DFT results

crystal, symmetry, functional, remark, result
Mg₆PrSi₂ (112) surface, #123, r²SCAN, "on (112), N next to Mg, H to Si", r²SCAN co-adsorption energy of adjacent NH₃ fragments -1.11 eV
Ta₃₂PbSr₇O₈₈, #149, r²SCAN, -, mass per unit volume 7.92 g cm⁻³; energy above the convex hull of competing phases -1 meV/atom; cohesive energy Ec 7.25 eV/atom
ordered YMg₀.₇₅Zn₀.₂₅, #123, r²SCAN, -, G 29 GPa; Young's modulus of elasticity 72 GPa
Bi₄Au₃La₃, #220, r²SCAN, -, mass per unit volume 10.90 g cm⁻³; energy above the convex hull of competing phases -73 meV/atom; cohesive energy Ec 4.06 eV/atom